Calculated properties

r²SCAN run on amorphous In-Ga-Zn-O (In:Ga:Zn = 1:3:2), O atom (bonded to 2 Ga and 2 Zn; 2.75 Å from the defect) at an O vacancy (charge +2; the missing O was bonded to 1 In and 2 Ga; nearest metals Ga at 2.3 Å, In at 2.3 Å, Ga at 2.8 Å, Ga at 3.2 Å and Ga at 3.2 Å) (remark: not checked against measurements; a learned potential made the glass; without the cell's charged background, about 0.2 eV higher per unit of positive charge; with the core hole its sign may differ) finished: initial-state contribution to the O 1s binding energy shift from the average over O atoms in the defect-free film = 0.89 eV, initial-state O 1s core-level binding energy shift relative to the same atom in the defect-free structure = 0.31 eV